Simulation summary

Q: What does r2SCAN give for In$_4$MnMgS$_8$ (R3m, #160)?
A: The first-neighbor distance r(Mg–S) is 2.45 Å, the first-neighbor distance r(In–S) is 2.49 Å and the first-neighbor distance r(Mn–S) is 2.56 Å.

Task: estimate the r2SCAN+rVV10 result for Sb$_{17}$S$_{27}$ (P1, #1).
Answer: N(E$_F$) 0.22 per eV per atom

Q: What does r2SCAN+rVV10 give for UNI (P4/nmm, #129)?
A: The wavelength of the reflectance dip is 560 nm and the reflectivity at the bottom of the spectral dip is 17 %.

Task: estimate the r2SCAN result for cobalt diantimonide (CoSb$_2$) (Pnnm, #58).
Answer: unscreened Drude plasma frequency ħω_p 3.09 eV, smallest principal Drude plasma energy ħω_p 2.08 eV, lowest bulk plasmon energy 17.75 eV, percentage of solar radiation absorbed by an opaque slab 49 %, VLT (10 nm film) 14 % and hyperbolic spectral bandwidth Δ(ħω) 0.32 eV

Q: What does r2SCAN give for PtMo$_3$V$_4$ (P4/mmm, #123)?
A: The shear modulus is 93.9 GPa, the Young modulus is 250 GPa, the Poisson ratio is 0.33, the ρ is 10 g/cm3, the hydrostatic bulk modulus is 244 GPa and the elastic anisotropy index Aᵁ is 0.43.

Task: estimate the r2SCAN+rVV10 result for NpCe$_2$Rb$_3$S$_6$ (C2/m, #12).
Answer: mean Bader effective charge Q$_B$ of Rb 0.80 e, mean Bader effective charge Q$_B$ of Ce 1.87 e, mean Bader effective charge Q$_B$ of Np 1.91 e and mean Bader effective charge Q$_B$ of S -1.34 e

Task: estimate the r2SCAN result for PbTlRbF$_6$ (P312, #149).
Answer: first-neighbor distance r(Tl–F) 2.18 Å, first-neighbor distance r(Pb–F) 2.45 Å and first-neighbor distance r(Rb–F) 2.84 Å

Q: What does r2SCAN give for ScHfCu2 (P4/mmm)?
A: The magnetic moment per atom is 0.1 Bohr magnetons per atom.